compound, case, functional, remark, result
"Cl atom transfer from adsorbed TiCl2 to the Si-terminated C54-TiSi2(111) surface, leaving TiCl*", -, RPBE//rev-vdW-DF2, this method puts whole depositions too far uphill, ΔE of reaction with adsorbates at infinite separation 0.03 eV
reaction AlH2(Cp)* → AlH2* + (Cp)* on Al/Sc-terminated Al3Sc(111), -, rev-vdW-DF2, this method puts whole depositions too far uphill, ΔE of reaction with adsorbates at infinite separation -0.98 eV
reaction Ta(NH)* → TaN* + H* on N-terminated ε-TaN(10-11), -, RPBE//rev-vdW-DF2, this method puts whole depositions too far uphill, ΔE of reaction with adsorbates at infinite separation -0.78 eV
splitting of surface-bound NH3 into surface-bound NH2 and H on the ruthenium (0001) surface already carrying 1.9 cyclopentadienyl ligands per square nanometer, 1.59 nm² of surface per periodic cell, r2SCAN+rVV10//rev-vdW-DF2, not checked against measurements, ΔE of reaction with adsorbates at infinite separation -0.47 eV
"Si(110), with one H on each top Si atom", "etch step (*Si)(*SiH)SiCl2 → the surface without it + SiCl2(g) (SiCl2 leaving; once the site has reacted with 1 HCl), 1.25 nm² cell", RPBE//r2SCAN+rVV10, not checked against measurements, "reaction energy (to the adsorbed products, before desorption) 0.20 eV"
the reaction RhCl(PF3)* → RhCl* + PF3* on Rh(111) precovered with 6.0 Cl per nm², 1.01 nm² cell, optB88-vdW//rev-vdW-DF2, "this method puts whole depositions too far uphill; the layer rearranges into a higher form than its reference, and a lower one may exist; an adsorbed state may be short-lived", ΔE of reaction with adsorbates at infinite separation -0.25 eV
"AlN(10-10), with one NH2 on each top Al and one H on each top N", "reaction N-H* + N-AlMe2* → (N)2AlMe* + CH4 (later ligand exchange; following N-H* + AlMe3 → N-AlMe2* + CH4; the grafted Al is bonded to one N and one NH2 of the surface), 0.93 nm² cell", ωB97M-V//r2SCAN+rVV10, not checked against measurements, "overall reaction energy, products separated 0.72 eV; energy change of reaction to the separated products at the most favorable site identified 0.37 eV; ΔE_rxn (adsorbed products, before desorption) 0.58 eV; energy of desorption of the gaseous product 0.14 eV"
(CH3)3CNH2* → (CH3)3CNH* + H* on N/Ti-terminated TiN(100), -, optB88-vdW//rev-vdW-DF2, not checked against measurements, ΔE of reaction with adsorbates at infinite separation 0.60 eV
"loss of one H atom from adsorbed CNH to the Mo(110) surface, leaving CN* and H*", -, r2SCAN+rVV10//rev-vdW-DF2, not checked against measurements, ΔE of reaction with adsorbates at infinite separation -0.81 eV
hydroxylated monoclinic ZrO2 (-111) surface with a bridging OH density of 4.5 nm⁻², "reaction O-H* + Ru(EtCp)2 → O-Ru(EtCp)* + EtCpH (Ru(EtCp)2 = bis(ethylcyclopentadienyl)ruthenium) at a full inhibitor layer of butanethiol (bound by BuSH + OH* → C4H9S* + H2O; 3.0 per nm²), less one molecule per cell,, cell footprint 1.33 nm²", r2SCAN+rVV10, not checked against measurements; other bonds change too, "reaction energy to the adsorbed products, relative to the separated reactants 1.33 eV; ΔE_rxn (separated reactants → separated products) 1.17 eV"
"SiN:H (amorphous, H content 20 at.%, model Si44N62H26)", "reaction Si-N + H2O → Si-OH + H-N of one molecule with one Si-N bond, one reaction site selected for a low transition state, bond length 1.74 Å, 4 N on the attacked Si, 1 H and 2 Si on the leaving N, angles to that bond at N of 115° and 124°", rev-vdW-DF2 on r2SCAN+rVV10 geometries, the same calculation in r2SCAN+rVV10 missed its lab check on reaction energies; the glass is a bond-switching model; the attacked bond doesn't fully break, "reaction energy ΔE referenced to the isolated molecule and the bare glass, negative if favorable -0.66 eV"
amorphous InGaZnO4 with 6.9×10¹⁴ OH/cm², "reaction [C6H6N]* + MoO2Cl2 → Cl* + [C6H6N]MoO2Cl at a full inhibitor layer of aniline (bound by aniline + OH* → C6H6N* + H2O; 4.3 per nm²), less one molecule per cell,, cell footprint 1.16 nm²", rev-vdW-DF2//r2SCAN+rVV10, not checked against measurements; one patch of a glass that a learned potential made; the slab has a lower form, ΔE_rxn (separated reactants → separated products) 0.86 eV